With a thermal average over PBEsol's bands (fitted to HSE06's, with spin-orbit coupling), we obtain for wurtzite BeO [P63mc] a holes' conductivity mass on HSE06's bands of 1.693 mₑ.
With a thermal average over PBEsol's bands (fitted to HSE06's, with spin-orbit coupling), we obtain for Sc2O2S [P63/mmc] a holes' conductivity mass on HSE06's bands of 1.040 mₑ.
Calculations on 2H-MoS2 with a thermal average over PBEsol's bands (fitted to HSE06's) yield a holes' conductivity mass on HSE06's bands of 0.723 mₑ.
Calculations on ilmenite-type ZnGeO3 [R-3] with a thermal average over PBEsol's bands (fitted to HSE06's) yield a holes' conductivity mass on HSE06's bands of 2.914 mₑ.
With a thermal average over PBEsol's bands (fitted to HSE06's, with spin-orbit coupling), we obtain for ZrSe3 [P21/m] a holes' conductivity mass on HSE06's bands of 0.596 mₑ.
Calculations on BeGeN2 [Pna21] with a thermal average over PBEsol's bands (fitted to HSE06's, with spin-orbit coupling) yield a holes' conductivity mass on HSE06's bands of 1.248 mₑ.
Calculations on zinc-blende GaP (carriers: holes) with a thermal average over PBEsol's bands (fitted to HSE06's, with spin-orbit coupling) yield a holes' conductivity mass on HSE06's bands of 0.491 mₑ.
Calculations on SrSn3S4 [R3m] (carriers: holes) with a thermal average over PBEsol's bands (fitted to HSE06's, with spin-orbit coupling) yield a holes' conductivity mass on HSE06's bands of 0.343 mₑ.
With a thermal average over PBEsol's bands (fitted to HSE06's, with spin-orbit coupling), we obtain for AgCdInS3 [Cm] a holes' conductivity mass on HSE06's bands of 0.763 mₑ.
With a thermal average over PBEsol's bands (fitted to HSE06's, with spin-orbit coupling), we obtain for CaGeF6 [Fm-3m] a holes' conductivity mass on HSE06's bands of 5.986 mₑ.
With a thermal average over PBEsol's bands (fitted to HSE06's, with spin-orbit coupling), we obtain for zinc-blende BePo a holes' conductivity mass on HSE06's bands of 0.300 mₑ.
With a thermal average over PBEsol's bands (fitted to HSE06's), we obtain for orthorhombic InS a holes' conductivity mass on HSE06's bands of 0.434 mₑ.
With a thermal average over PBEsol's bands (fitted to HSE06's), we obtain for pyrite-type CdS2 [Pa-3] a holes' conductivity mass on HSE06's bands of 0.575 mₑ.
With a thermal average over PBEsol's bands (fitted to HSE06's, with spin-orbit coupling), we obtain for Cd2SnSiP4 [I-4] a holes' conductivity mass on HSE06's bands of 0.621 mₑ.
Calculations on In3AlP4 [P-43m] with a thermal average over PBEsol's bands (fitted to HSE06's, with spin-orbit coupling) yield a holes' conductivity mass on HSE06's bands of 0.696 mₑ.
Calculations on sulvanite Cu3NbS4 with a thermal average over PBEsol's bands (fitted to HSE06's, with spin-orbit coupling) yield a holes' conductivity mass on HSE06's bands of 0.985 mₑ.
With a thermal average over PBEsol's bands (fitted to HSE06's, with spin-orbit coupling), we obtain for MgHgTe2 [I-42d] (carriers: holes) a holes' conductivity mass on HSE06's bands of 0.674 mₑ.
With a thermal average over PBEsol's bands (fitted to HSE06's, with spin-orbit coupling), we obtain for AgAl3As2Te2 [P-4m2] (remark: not converged) a holes' conductivity mass on HSE06's bands of 0.730 mₑ.
Calculations on YAlCO [P63mc] with a thermal average over PBEsol's bands (fitted to HSE06's, with spin-orbit coupling) yield a holes' conductivity mass on HSE06's bands of 0.966 mₑ.
With a thermal average over PBEsol's bands (fitted to HSE06's, with spin-orbit coupling), we obtain for SiSe2 [P42/nmc] a holes' conductivity mass on HSE06's bands of 0.814 mₑ.
With a thermal average over PBEsol's bands (fitted to HSE06's, with spin-orbit coupling), we obtain for Cd2SeS [P3m1] a holes' conductivity mass on HSE06's bands of 0.706 mₑ.
With a thermal average over PBEsol's bands (fitted to HSE06's, with spin-orbit coupling), we obtain for SrSc2Se4 [Fd-3m] a holes' conductivity mass on HSE06's bands of 2.148 mₑ.
With a thermal average over PBEsol's bands (fitted to HSE06's, with spin-orbit coupling), we obtain for CaP [P-62m] a holes' conductivity mass on HSE06's bands of 0.532 mₑ.
Calculations on stibnite Sb2S3 [Pnma] with a thermal average over PBEsol's bands (fitted to HSE06's, with spin-orbit coupling) yield a holes' conductivity mass on HSE06's bands of 0.747 mₑ.
Calculations on Sb4Te3Se3 [P21/m] with a thermal average over PBEsol's bands (fitted to HSE06's, with spin-orbit coupling) yield a holes' conductivity mass on HSE06's bands of 0.481 mₑ.
With a thermal average over PBEsol's bands (fitted to HSE06's, with spin-orbit coupling), we obtain for Al2Te3 [Cc] (carriers: holes) a holes' conductivity mass on HSE06's bands of 0.504 mₑ.
With a thermal average over PBEsol's bands (fitted to HSE06's, with spin-orbit coupling), we obtain for AgAl3As2Se2 [P-4m2] a holes' conductivity mass on HSE06's bands of 1.004 mₑ.
With a thermal average over PBEsol's bands (fitted to HSE06's, with spin-orbit coupling), we obtain for CaMg2Sb2 [P-3m1] a holes' conductivity mass on HSE06's bands of 0.312 mₑ.
With a thermal average over PBEsol's bands (fitted to HSE06's, with spin-orbit coupling), we obtain for zinc-blende GaAs [F-43m] a holes' conductivity mass on HSE06's bands of 0.394 mₑ.
With a thermal average over PBEsol's bands (fitted to HSE06's, with spin-orbit coupling), we obtain for Cd3In2S6 [R3] a holes' conductivity mass on HSE06's bands of 1.231 mₑ.
With a thermal average over PBEsol's bands (fitted to HSE06's), we obtain for Ag2CO3 [P21/m] a holes' conductivity mass on HSE06's bands of 1.140 mₑ.
With a thermal average over PBEsol's bands (fitted to HSE06's), we obtain for Sn2O3 [R-3] a holes' conductivity mass on HSE06's bands of 0.752 mₑ.